Simulation summary

At the r2SCAN on HSE06 geometries level, a carbon-for-oxygen substitution neighboring a carbon-for-oxygen substitution in ordered Hf0.5Zr0.5O2 (space group Pc) (polar orthorhombic phase, Hf and Zr in alternate (001) planes, charge +1, spin 1/2, on the O site with 2 Hf and 2 Zr at a mean 2.19 Å and the O site with 2 Hf and 2 Zr at a mean 2.19 Å, about C1 symmetry, nucleus: O with 2 Hf at 2.05 to 2.12 Å and 1 Zr at 2.06 Å, 2.71 Å from the atom with the most spin) (remark: this charge is never the stable one) shows a quadrupole coupling eQVzz/h of ¹⁷O of 1.23 MHz and a net spin on the atom (in its Voronoi cell) of 0.029 electrons. According to r2SCAN on HSE06 geometries, a selenium-for-oxygen substitution in monoclinic HfO2 (space group P21/c) (charge -1, spin 1/2, on the O site with 3 Hf at a mean 2.08 Å, about C1 symmetry, nucleus: O with 3 Hf at 2.03 to 2.18 Å, 2.18 Å from the atom with the most spin) has a quadrupole coupling eQVzz/h of ¹⁷O of 1.63 MHz and a net spin on the atom (in its Voronoi cell) of 0.047 electrons. At the r2SCAN on HSE06 geometries level, a zirconium-for-aluminum substitution neighboring a fluorine-for-oxygen substitution in alpha-Al2O3 (charge -1, spin 1/2, about C1 symmetry, nucleus: O with 3 Al at 1.81 to 1.98 Å and 1 Zr at 2.15 Å, 2.15 Å from the atom with the most spin) shows a quadrupole coupling eQVzz/h of ¹⁷O of 2.75 MHz and a net spin on the atom (in its Voronoi cell) of 0.050 electrons.